Calculated properties

With HSE06, we obtain for orthorhombic CrCuS4Ti (space group Ima2) a calculated direct band gap of 0.29 eV.